{"formula": "gas-phase dissociative ionization e⁻ + AuMe(N2) → Au(N2)⁺ (rearranged) + CH3 + 2 e⁻", "xc": "CCSD(T)//ωB97X-D3(BJ)", "remark": "not checked against measurements", "thermochemical threshold energy at 0 K [eV]": 11.31}
{"formula": "a-InGaZnO4", "case": "reaction Ga-O + HF → Ga-F + H-O of one molecule with one Ga-O bond, at one 1.92 Å bond picked as typical, with the attacked Ga bonded to 5 O, and the leaving O to 1 Ga, 2 Zn and 1 In at angles of 102°, 105° and 109° to the bond", "xc": "r2SCAN+rVV10", "remark": "this method missed its lab check on reaction energies; a learned potential made the glass; other bonds change too; the search is unsure in glasses with a metal; the molecule falls apart with no barrier; the attacked bond doesn't fully break; includes a lasting rearrangement of the glass", "reaction energy (from the free gas and the empty glass, negative if favourable) [eV]": -0.82}
{"formula": "aqueous conversion of [Pb(C2H4NO2)(H2O)3]⁺ (roughly square pyramidal, singlet, ligand bound by 1 amine N and 1 carboxyl O) to [Pb(C2H4NO2)(H2O)]⁺ (trigonal pyramidal, singlet, ligand bound by 1 amine N and 1 carboxyl O)", "case": "balanced by liquid water; ligand, in any protonation state: glycinate", "xc": "LC-ωPBE-D3(BJ)/SMD//B3LYP-D4 with no outer waters", "remark": "not checked against measurements", "standard Gibbs energy change at 25 °C [kJ/mol]": -13.6}
{"formula": "H at an interstitial site in amorphous In-Zn oxide (In:Zn = 1:5 at. ratio)", "case": "150-atom model no. 4, EF = E_CBM, chemical potential from ½H2", "xc": "HSE06 (relaxed in HSE06)", "remark": "a learned potential made the glass; not checked against measurements", "formation energy at the most stable site (charge +1) [eV]": -1.10, "formation energy at the most stable site (charge -1, counting only the hydride at -1) [eV]": 0.65}